Computed values

* trigonal Cd2HgSeTe2 (P3m1, no. 156): r2SCAN meta-GGA E_form -0.5 eV atom⁻¹
* tetragonal TiGeSe4 (I41/a, no. 88): DFT (PBEsol) E_form -0.5 eV atom⁻¹
* HfTe3Se (Ama2): PET-OMAD-S (machine-learned potential) E_form -0.6 eV atom⁻¹
* rhombohedral V6WO12 (R-3, no. 148): HSE06 hybrid DFT (remark: doubtful: it includes the strain energy of another functional's geometry) E_form -2.6 eV atom⁻¹
* tetragonal ScHfSn (P4/nmm, no. 129): HSE06 hybrid DFT (remark: doubtful: it includes the strain energy of another functional's geometry) E_form -0.6 eV atom⁻¹
* VWAl (P3m1): MACE-MPA-0 (machine-learned potential) E_form -0.1 eV atom⁻¹
* WTe2 (Pmn21), sheet, 1 layer: rev-vdW-DF2 E_form 0.1 eV atom⁻¹
* orthorhombic SrCa3Rh2Ag2N2 (Fmmm, no. 69): r2SCAN meta-GGA E_form -0.6 eV atom⁻¹